r²SCAN gives P on the Si site in Ge5Si [P3m1, #156] (1 in 4) (remark: doubtful) a cell spin magnetic moment of 0.333 μB and a largest single-site spin moment (m_max) of 0.041 μB.

r²SCAN predicts that Zn on the Al site in YInScAlO6 [R3, #146] (1 in 4) has a cell spin magnetic moment of 1 μB and a largest single-site spin moment (m_max) of 0.136 μB.

GGA-PBEsol gives N on the O site (site 8 of 8) in MgZn7O8 [P3m1, #156] (12.5% N) (remark: doubtful) a cell spin magnetic moment of 0.271 μB and a largest single-site spin moment (m_max) of 0.125 μB.

rSCAN predicts that Nb on the Sn site (next to 6 S) in TiSn2S2Se4 [P3m1, #156] (25% Nb) (remark: doubtful: the moment doesn't fit the electron count, so bands are partly filled on this k-mesh) has a cell spin magnetic moment of 0.823 μB and a largest single-site spin moment (m_max) of 0.601 μB.

GGA-PBE predicts that B on the C site (site 5 of 7) in 21R-SiC (4.76% B) (remark: doubtful) has a cell spin magnetic moment of 0.174 μB and a largest single-site spin moment (m_max) of 0.030 μB.

HSE03 gives Sb substituting for Ge in a sheet of GeS (12.5% Sb) (remark: doubtful) a cell spin magnetic moment of 0.500 μB and a largest single-site spin moment (m_max) of 0.099 μB.

GGA-PBE gives V substituting for S in thenardite (Na2SO4) [Fddd] (16.7% V) a cell spin magnetic moment of 1 μB and a largest single-site spin moment (m_max) of 0.213 μB.

PBEsol+D3 gives a neutral As vacancy in GaAs [Cmc21] (under +1% of biaxial strain in the (10-10) plane, 32-atom cell) (remark: doubtful) a cell spin magnetic moment of 0.122 μB and a largest single-site spin moment (m_max) of 0.010 μB.

revPBE gives a neutral N-site vacancy in γ-Si3N4 [Fd-3m, #227] (28-atom cell) (remark: doubtful) a cell spin magnetic moment of 0.334 μB and a largest single-site spin moment (m_max) of 0.034 μB.

GGA-PBE gives a neutral H vacancy in rock-salt RbH [Fm-3m] (32-atom cell) a cell spin magnetic moment of 1 μB and a largest single-site spin moment (m_max) of 0.016 μB.

GGA-PBE predicts that a neutral O vacancy (next to 2 Mn and 1 Zn) in Zn2Mn3O8 [P63mc] (26-atom cell) (remark: doubtful: the moment doesn't fit the electron count, so bands are partly filled on this k-mesh) has a cell spin magnetic moment of 19.04 μB and a largest single-site spin moment (m_max) of 3.305 μB.

r²SCAN predicts that a neutral vanadium-site vacancy in CsVBr3 [P63/mmc, #194] (30-atom cell) (remark: not the ground state) has a cell spin magnetic moment of 13 μB and a largest single-site spin moment (m_max) of 2.416 μB.

GGA-PBE predicts that Pb on the Sb site (site 3 of 3) in BiSb3Se2Te4 [Cm, #8] (1 in 9) (remark: doubtful) has a cell spin magnetic moment of 0.254 μB and a largest single-site spin moment (m_max) of 0.014 μB.

GGA-PBE predicts that La substituting for Zr in ZrO2 [Ccce] (under +1.5% of biaxial strain in the (110) plane, 1 in 8) has a cell spin magnetic moment of 1 μB and a largest single-site spin moment (m_max) of 0.089 μB.

GGA-PBEsol gives a neutral In-site vacancy (site 2 of 5) in In5AlN6 [P3m1, #156] (36-atom cell) a cell spin magnetic moment of 3 μB.

GGA-PBEsol predicts that a neutral Cd-on-Te antisite (next to 1 Cd and 3 Hg) in CdHgTe2 [P3m1] (36-atom cell) (remark: doubtful) has a cell spin magnetic moment of 0.161 μB and a largest single-site spin moment (m_max) of 0.010 μB.